Computed values

crystal	symmetry	method	largest local moment [Bohr magnetons]	magnetisation μ0M [T]	spin polarization ratio at the Fermi energy (absolute value) [%]	energy of the lowest non-ferromagnetic order relative to the ferromagnetic state [meV per magnetic atom]
Ti2VGe2	P4/mbm	r2SCAN meta-GGA	1.06	0.00	0.00	-14